Computed values

CrCo$_2$S$_4$ (space group P$\bar{4}$2m) was studied in optPBE-vdW, where its energy of formation equals -0.6 eV/atom.
PbCs$_2$Cl$_2$At$_2$ (space group I4/mmm) was studied in LDA (remark: doubtful: it includes the strain energy of another functional's geometry), where its energy of formation equals -1.5 eV/atom.
Al$_{\mathrm{Nb}}$ (site 1 of 2) in NbSe$_2$ (space group P6$_3$/mmc) (1 of 12 replaced) was studied in rVV10, where its substitution energy equals 1.1 eV.
Within PET-OMAD-S (machine-learned potential), InAl5As6 (space group C2) is found to have an energy of formation of -0.4 eV/atom.
Bi$_6$AuPd (space group R$\bar{3}$) was studied in r²SCAN, where its density of states within about 0.2 eV of the Fermi level equals 0.510 states/eV per atom.
Within optB86b-vdW, the (010) surface of SrSiO3 (space group Pna21) (16.9 Å film) (remark: doubtful: it includes the strain energy of another functional's geometry) is found to have a surface energy of 0.7 J/m2.
Zn$_{\mathrm{Au}}$ in AuPtTi$_6$ (space group Pm$\bar{3}$) (1 of 4 replaced) was studied in r²SCAN, where its density of states within about 0.4 eV of the Fermi level equals 1.103 states/eV per atom.
Within r²SCAN, a sheet of Zr2Sn3S3Se7 (space group Cm) (2 layers) (remark: doubtful) is found to have an electron affinity of 6.0 eV.
Within PBEsol, Sn$_{\mathrm{Ga}}$ in GaCoFeHf (space group F$\bar{4}$3m) (1 of 8 replaced) is found to have a density of states within about 0.4 eV of the Fermi level of 0.560 states/eV per atom.
W$_{\mathrm{Cr}}$ in CrN (space group I4/m) (1 of 12 replaced) was studied in SevenNet-l3i5 (machine-learned potential) (remark: doubtful: the cells may differ in a second way, such as a distortion that only some of them made, so their differences needn't come from the stated change), where its substitution energy equals 0.8 eV.
Sb substituting for Bi in Ca2ScBiO6 (space group P21/c) (1 in 4) was studied in OFR2 (remark: doubtful: it includes the strain energy of another functional's geometry), where its substitution energy equals -2.5 eV.
The (100) surface of PdCu8 (space group I4/mmm) (3.8 Å film) was studied in r²SCAN, where its density of states within about 0.2 eV of the Fermi level equals 0.326 states/eV per atom.
Within MS0, Ga$_2$Au$_8$Mg (110) (space group C2/m) (7.7 Å thick) is found to have a density of states within about 0.2 eV of the Fermi level of 0.265 states/eV per atom.
Within PBEsol, CuNi$_2$Zr (space group I4/mmm) is found to have a volume of 13 Å³/atom.
Within PBEsol, a neutral N vacancy in Ta5MoN6 (space group P-6) (36-atom cell, from the pure elements) is found to have a defect formation energy of 2.6 eV.
PtCaAs (11$\bar{2}$0) (space group P$\bar{6}$m2) (8.4 Å thick) was studied in r²SCAN, where its surface energy equals 1.1 J/m2.